At the HSE06 level, the (111) surface of Cr [Pm-3n] (5.5 Å film) shows a calculated energy band gap of 0.00 eV. In the lab, bulk Cr (phase not stated) shows a band gap of 0 eV (metallic, no gap).

At the HSE06 level, ordered Nb3Al0.5Ga0.5 [Pm-3] shows a calculated energy band gap of 0.00 eV.